[r2SCAN ΔSCF on r2SCAN+rVV10 geometries] clean m-HfO2(-111), F atom (bonded to B) of intact adsorbed BF3, coverage 0.76 per nm² (remark: not checked against measurements): core-level F 1s binding-energy shift (relative to F bonded to B in gaseous BF3) = -3.52 eV, initial-state part of the F 1s shift (relative to F bonded to B in gaseous BF3) = -2.00 eV, final-state (screening) part of the F 1s shift (relative to F bonded to B in gaseous BF3) = -1.52 eV